Simulation summary

[DFT-LDA] ordered Ta0.5Nb0.5Te2 [P2/m]: cell volume per atom = 24.9 Å³/atom
[HSE06 hybrid DFT] ZnSrGe2O6 [Cm]: E_f = -1.98 eV atom⁻¹
[r2SCAN meta-GGA] Nb4TaTe4 [I4/m], no spin: density ρ = 8.86 g/cc, cohesion energy = 5.17 eV atom⁻¹, electronic density of states at the Fermi level N(EF) = 0.513 per eV per atom
[r2SCAN meta-GGA] Ru3ZrC [Pm-3m]: width of the hyperbolic energy window = 0.00 eV, CIELAB chroma C*ab = 7, CIE 1976 lightness (L*) = 76, a* (CIE 1976 L*a*b*) = 1, CIELAB b* = -6, lowest principal plasma energy = 4.19 eV
[r2SCAN+D4] ZnGeCl4 [P21/c]: density ρ = 2.95 g/cc, energy relative to competing phases = 47 meV atom⁻¹
[r2SCAN meta-GGA] SrP3 [C2/m]: E_f = -0.78 eV atom⁻¹
[derived from perturbation theory for the dielectric response (r2SCAN)] ScSCl [Pmmn]: in-plane birefringence Δn = 0.136
[r2SCAN meta-GGA] Na4H4O3 [Cm]: calculated energy band gap = 4.06 eV